{"compound": "amorphous HfO₂ with 6.7 OH/nm²", "system": "HCOOH adsorbed, 1.19 nm² periodic slab model", "method": "transition-state theory on r2SCAN+rVV10", "remark": "not checked against measurements; one patch of a glass that a learned potential made", "activation energy of non-dissociative desorption at 250 °C (Arrhenius) [eV]": 1.19, "log10 of the frequency factor for molecular desorption in s⁻¹ at 250 °C": 17.3, "log10 of the molecular desorption rate constant in s⁻¹ at 150 °C": 3.1, "log10 of the molecular desorption rate constant in s⁻¹ at 250 °C": 5.8, "log10 of the molecular desorption rate constant in s⁻¹ at 350 °C": 7.6, "log10 of the molecular desorption rate constant in s⁻¹ at 450 °C": 8.9}
{"compound": "SiMe3(NMe2) adsorbed on Si(111), with one Cl on each top Si atom", "system": "coverage 0.87 per nm², intact", "method": "rev-vdW-DF2//r2SCAN+rVV10", "remark": "not checked against measurements", "ΔE_ads (negative means binding) [eV]": -0.44}
{"compound": "dried amorphous SiO2, with strained, exposed Si and 1.4 free OH per nm²", "system": "O atom (bonded to C, and to Si of the surface) of intact adsorbed acetylacetone (enol), coverage 0.69 per nm²", "method": "r2SCAN+rVV10", "remark": "one small patch, and a learned potential made the glass; the surface is metastable, as it has a lower form; at best metastable, as a reacted form is lower", "O–C bond length [Å]": 1.30, "length of the O-Si bond to the substrate [Å]": 1.72, "z − z(top heavy atom of the adsorbate-free surface) [Å]": 0.0}
{"compound": "MoF₆(a) → MoF₅(a) + F(a) on the Mo(110) surface with a preadsorbed fluorine density of 7.1 atoms/nm²", "system": "periodic surface cell of 1.12 square nanometres", "method": "harmonic transition-state theory on RPBE//rev-vdW-DF2", "remark": "the layer rearranges into a higher form than its reference, and a lower one may exist; an adsorbed state may be short-lived; no saddle, as the path falls straight to the products; further bonds break past the saddle", "base-10 logarithm of the forward reaction rate constant in s⁻¹ at 200 °C": 3.0, "base-10 logarithm of the forward reaction rate constant in s⁻¹ at 300 °C": 4.3, "base-10 logarithm of the forward reaction rate constant in s⁻¹ at 400 °C": 5.2}
{"compound": "amorphous InGaZnO4 of low density (5.53 g/cm³)", "system": "O atom (bonded to 1 In, 2 Ga and 1 Zn; 2.62 Å from the defect) at interstitial H (charge -1; as H on metal; nearest metals Zn at 1.8 Å, In at 1.9 Å, Ga at 2.6 Å, Zn at 2.7 Å and Ga at 3.4 Å)", "method": "HSE06 on r2SCAN geometries", "remark": "such values missed their lab check; a learned potential made the glass; usually not the lowest form at this charge; the sign means little, as η is near 1", "electric quadrupole coupling constant C_Q of the O-17 nucleus [MHz]": -2.85}
{"compound": "substrate-free ZrO₂ film with a thickness of 7 cation layers, cut parallel to the (110) plane of the polar Pca21 crystal", "system": "polar axis along c, clean surfaces", "method": "one-shot HSE06 on r2SCAN+rVV10 orbitals and geometries", "remark": "not checked against measurements; the k-mesh can miss a band edge", "electron affinity Eea of the termination with the higher vacuum energy, using the bulk conduction band edge [eV]": 1.39, "electron affinity from the bulk CBM at the surface with the lower vacuum level [eV]": 1.24}
{"compound": "gas-phase dissociative ionization e⁻ + SiH2(SiMe3) → SiH2⁺ + SiMe3 + 2 e⁻", "method": "r2SCAN-D4//ωB97X-D3(BJ)", "remark": "not checked against measurements", "0 K thermochemical limit for the reaction [eV]": 11.63}
{"compound": "single Mo adatom on the Ru(0001) surface alloy with 25 at.% Ni in the outermost layer", "method": "RPBE", "remark": "not checked against measurements; the added element's arrangement is assumed", "adatom migration barrier for hopping in the most favorable direction [eV]": 0.826}